With DFT-r2SCAN, we obtain for Ga substituting for Si (6-fold site) in Zr2Ni12Si7 (P-3) (1 in 14) an a-axis lattice constant of 9.177 Å, a cell length c of 3.537 Å, an average nearest-neighbor distance at the 6-coordinate dopant site of 2.354 Å and a ΔV_atom/V_atom of 0.517 %.
Calculations on the L21 TiMn2Al(110) surface (t_film = 4.2 Å) with DFT-PBEsol (remark: doubtful) yield a N(E) within ~0.2 eV of EF of 0.902 states/eV per atom, a spin polarization ratio near the Fermi energy of -33.42 % and a max. atomic spin moment ms of 2.172 μB.
With DFT-r2SCAN, we obtain for the (10-10) surface of ScCuIn (P-62m) (12.7 Å film) an average nearest-neighbor distance of 2.712 Å, a slab thickness between the outermost nuclei of 11.26 Å and a shortest interatomic distance of 2.651 Å.
Calculations on Vac_Si⁰ in magnesium silicide (P4/nmm) (24-atom simulation cell) with DFT-r2SCAN yield an average outward movement of the atoms coordinating the defect site of 0.089 Å and a largest displacement of a host atom of 0.229 Å.
With optPBE-vdW, we obtain for B_N⁰ (next to 1 B) in GaAl6BN8 (F-43m) (32-atom simulation cell) a total spin magnetic moment of the cell of 1.999 μB and a max. atomic spin moment ms of 0.583 μB.
With DFT-HSE06, we obtain for the Ga3AlP3Sb(11-20) surface (R3m) (t_film = 4.0 Å) a theoretical min. direct gap of 2.545 eV.
With HSE06+D3(BJ), we obtain for a free-standing 2D crystal of Sn3TeSe8 (R-3m) (N = 2 layers) (remark: doubtful: this k-mesh is coarse for a metal) an electron affinity of 5.27 eV.
Calculations on MgAuSb (I-4m2) (under -2% of biaxial strain in the (001) plane) with DFT-HSE06 yield a N(E) within ~0.4 eV of EF of 0.113 states/eV per atom.
Calculations on Sc3Hf2N4 (C2/m) with PET-OMAD-S (machine-learned potential) yield a formation energy from the elements of -1.87 eV per atom.
Calculations on a (110) film of CrMnAl2 (about 10 Å thick, with Ga for the outermost Al) with DFT-PBEsol (remark: doubtful) yield a N(E) within ~0.2 eV of EF of 0.573 states/eV per atom and a max. atomic spin moment ms of 1.260 μB.
With optPBE-vdW, we obtain for the (001) surface of Ni8Al (I4/mmm) (5.2 Å film) a WF of 5.07 eV.
Calculations on MnNi5Zn6 (Immm) with DFT-r2SCAN yield a wavenumber of the lowest-lying optical phonon at the Brillouin zone centre (negative if imaginary) of 103.6 1/cm.
With r2SCAN+D3(BJ), we obtain for the Sr3Al2Ge4(110) surface (C2/m) (t_film = 11.8 Å) (remark: doubtful: the differences between the cells may be largely numerical noise or rounding) a WF of 3.09 eV.
With TM, we obtain for the (001) surface of NaAlSe2 (C2/m) (11.3 Å film) (remark: doubtful: it includes the strain energy of another functional's geometry) a surface energy σ of 0.49 J/m^2.
With PET-OMAD-S (machine-learned potential), we obtain for Zr6N6Te2S (P-31m) a cell volume per atom of 15.7 A^3/atom.
With optB86b-vdW, we obtain for Mg6Ir2Ag (P-3m1) a theoretical band gap of 0.00 eV.
Calculations on Mn3Cr5Co (Imm2) with DFT-r2SCAN (remark: doubtful: the cell and its end members may not have kept one structure) yield a Mn8Co–Cr8Co mixing energy (I4/mmm endmembers as reference) of -199.7 meV/atom.
With DFT-r2SCAN, we obtain for Zr2Ti5N7 (I4/mmm) a N(E) within ~0.4 eV of EF of 0.398 states/eV per atom.
With BEEF-vdW, we obtain for Nb_Ru⁰ (next to 8 Nb and 6 Ru) in Nb4Ru5Zn (P4/mmm) (40-site supercell, all Δμ = 0 relative to the elemental phases) (remark: doubtful: it includes the strain energy of another functional's geometry) an E_form of -0.19 eV.
With SCAN+rVV10, we obtain for Ni3Fe (P6_3/mmc) a total magnetic moment per atom of 1.32 μB/atom. Experimentally, Ni3Fe (Cu3Au type, Pm-3m) has a saturation moment per atom of 1.2 μB (0 K, ordered state).
With DFT-r2SCAN, we obtain for Sb_Te in AuCuTeSe3 (P2_1/m) (1 out of 4) an a-axis lattice constant of 4.613 Å, a lattice parameter b of 7.668 Å, a cell length c of 8.306 Å, an average nearest-neighbor distance at the 3-coordinate dopant site of 2.648 Å and a ΔV_atom/V_atom of -0.786 %.
With PET-OMat-S (machine-learned potential), we obtain for Ag_Cu in La3Cu4Al4 (I-42m) (1 out of 12) an energy of substitution of 0.02 eV.
Calculations on the Cu2ZnCl4(101) surface (I-42m) (t_film = 4.7 Å) with DFT-HSE06 yield a surface energy σ of 0.07 J/m^2.
Calculations on the Ni4ZnAl(100) surface (C2/m) (t_film = 3.8 Å) with DFT-HSE06 yield a WF of 4.15 eV.
With PET-OMat-S (machine-learned potential), we obtain for Mn_Mo in Ti4MoCu3 (P4/mmm) (1 out of 4) an energy of substitution of -0.29 eV.
With DFT-PBEsol, we obtain for NaLi2Nb3Rh3In3 (Imm2) a bulk modulus of 145 GPa.
With DFT-PBEsol, we obtain for Pt5Zn2Al (Pbam) a cell volume per atom of 14.3 A^3/atom.
Calculations on Ge_As (site 2 of 3) in Sr2MgCu3As4 (P-4m2) (1 out of 16) with DFT-HSE06 yield a N(E) within ~0.4 eV of EF of 0.121 states/eV per atom.
With DFT-PBEsol, we obtain for the AcLaS4(010) surface (Cm) (t_film = 10.3 Å) an electron affinity of 2.91 eV.
Calculations on Vac_Te⁰ (next to 1 Hf and 2 Nb) in a sheet of Hf2NbTe6 (27-atom simulation cell) with v2-sregTM yield a N(E) within ~0.4 eV of EF of 0.413 states/eV per atom.
With DFT-r2SCAN, we obtain for Fe4As4TeSe3 (P1) a FeAsTe–FeAsSe mixing energy (P21/c endmembers as reference) of 17.51 meV/atom.
Calculations on LaY5PSb5 (Cm) with TM (remark: doubtful: it includes the strain energy of another functional's geometry) yield a formation energy from the elements of -1.28 eV per atom.